First-principles data

HSE06 run on cubic In2O3, vanadium on the In site, charge +1, spin 1/2, on the In site with 6 O at a mean 2.19 Å, about C2 symmetry, nucleus: In with 6 O at 2.13 to 2.26 Å, 3.35 Å from the atom with the most spin, mean of 2 alike (remark: the sign means little, as η is near 1) finished: quadrupole coupling eQVzz/h of ¹¹⁵In = 94.9 MHz, field-gradient asymmetry η = 0.94